Computed values

formula	space group	case	method	remark	surface energy per unit area [J/m2]
sodium oxide Na$_{2}$O	#225	(3 3 1) face	r2SCAN	-	0.59
InSnBi intermetallic	#194	(21-30) face	r2SCAN+rVV10	-	0.51
Fe$_{2}$Zn intermetallic	#71	(0 1 5) face	r2SCAN	-	1.96
(2 0 1) GeSi$_{2}$Sn surface	#33	-	r2SCAN	-	1.07
LiMgGa intermetallic	#129	(1 0 1) face	r2SCAN	-	0.60
(0001) CaN$_{3}$NbO$_{3}$ScTa surface	#146	-	r2SCAN	-	1.57
indium aluminum antimonide InAl$_{2}$Sb$_{3}$	#156	(11-22) face	r2SCAN+rVV10	-	0.74
(1 1 0) Heusler AlCu$_{2}$Hf surface	#225	-	PBEsol	-	1.99
(1 1 0) KN$_{11}$Si$_{6}$Th$_{2}$ surface	#100	-	r2SCAN	may be polar	1.77
(0 1 0) AlO$_{4}$Sb surface	#65	-	r2SCAN	-	0.81
Li$_{2}$BaIr intermetallic	#63	(1 3 1) face	r2SCAN+rVV10	-	0.35
Ba2Ca2Zn3As3F5	P4/nmm	(107) surface	r2SCAN	-	0.50
WTc$_{3}$ intermetallic	#131	(1 1 2) face	r2SCAN	-	2.97
(0 6 1) Ge$_{2}$SiY surface	#63	-	r2SCAN+rVV10	perhaps lowered by a distortion	1.06
Li2Ca4SbAsO2	P4/mmm	(102) surface	r2SCAN+rVV10	-	1.08
(0 0 1) BS$_{3}$Sc$_{4}$ surface	#139	-	r2SCAN	-	0.91